Calculations on one F atom captured by the N monovacancy in TaN in P-62m (nearest neighbors of F: 5 Ta) with PBEsol on rescaled r2SCAN geometries (remark: not checked against measurements) yield a binding energy Eb between the vacancy and the F interstitial (zero-point vibrations omitted, positive if binding is favourable) of 0.26 eV and an Eb(F–vacancy) for interstitial F (positive = bound, incl. r²SCAN ZPE) of 0.31 eV. With r2SCAN+rVV10 on rescaled r2SCAN geometries, we obtain for one F atom captured by the Ru monovacancy in RuAl in Pm-3m (F coordination: 2 Al + 2 Ru) (remark: not checked against measurements) a binding energy Eb between the vacancy and the F interstitial (zero-point vibrations omitted, positive if binding is favourable) of 3.08 eV and an Eb(F–vacancy) for interstitial F (positive = bound, incl. r²SCAN ZPE) of 3.11 eV. With DFT (r2SCAN), we obtain for one F atom captured by the Ta monovacancy in TaSi2 in P6222 (nearest neighbors of F: 2 Si) (remark: not checked against measurements) a binding energy Eb between the vacancy and the F interstitial (zero-point vibrations omitted, positive if binding is favourable) of 2.37 eV and a binding energy Eb between the vacancy and the F interstitial (zero-point vibrations included, positive if binding is favourable) of 2.40 eV. With RPBE on rescaled r2SCAN geometries, we obtain for vacancy-trapped fluorine in Al in Fm-3m (nearest neighbors of F: 3 Al) (remark: not checked against measurements) a binding energy Eb between the vacancy and the F interstitial (zero-point vibrations omitted, positive if binding is favourable) of 0.96 eV and an Eb(F–vacancy) for interstitial F (positive = bound, incl. r²SCAN ZPE) of 0.96 eV. Calculations on one F atom captured by the Co monovacancy in CoSi in P213 (nearest neighbors of F: 1 Si) with PBEsol on rescaled r2SCAN geometries (remark: not checked against measurements) yield a binding energy Eb between the vacancy and the F interstitial (zero-point vibrations omitted, positive if binding is favourable) of 2.98 eV and an Eb(F–vacancy) for interstitial F (positive = bound, incl. r²SCAN ZPE) of 3.00 eV. With r2SCAN+rVV10 on rescaled r2SCAN geometries, we obtain for F trapped at a vacancy of Si in TiSi2 in Fddd (F next to 2 Ti and 1 Si) (remark: not checked against measurements) a binding energy Eb between the vacancy and the F interstitial (zero-point vibrations omitted, positive if binding is favourable) of 3.09 eV and an Eb(F–vacancy) for interstitial F (positive = bound, incl. r²SCAN ZPE) of 3.09 eV. With PBEsol on rescaled RPBE geometries, we obtain for vacancy-trapped fluorine in Ni in Fm-3m (ferromagnetic state, F–Ni coordination number 9) (remark: not checked against measurements) a binding energy Eb between the vacancy and the F interstitial (zero-point vibrations omitted, positive if binding is favourable) of 2.79 eV and a F–vacancy binding energy (relative to interstitial F, positive for attraction, including RPBE zero-point energy) of 2.84 eV. With PBEsol on rescaled r2SCAN geometries, we obtain for vacancy-trapped fluorine in Mo in Im-3m (nearest neighbors of F: 5 Mo) (remark: not checked against measurements) a binding energy Eb between the vacancy and the F interstitial (zero-point vibrations omitted, positive if binding is favourable) of 3.44 eV and an Eb(F–vacancy) for interstitial F (positive = bound, incl. r²SCAN ZPE) of 3.48 eV. Calculations on one F atom captured by the W monovacancy in WN in Pm-3m (F coordinated to 3 W, host N in off-lattice positions) with r2SCAN+rVV10 on rescaled r2SCAN geometries (remark: not checked against measurements; the lowest interstitial has a host atom off its site, which may take a high barrier to reach; in the undisturbed crystal it would dissolve less, bind to vacancies much more strongly and perhaps move faster) yield a binding energy Eb between the vacancy and the F interstitial (zero-point vibrations omitted, positive if binding is favourable) of 3.36 eV and an Eb(F–vacancy) for interstitial F (positive = bound, incl. r²SCAN ZPE) of 3.36 eV.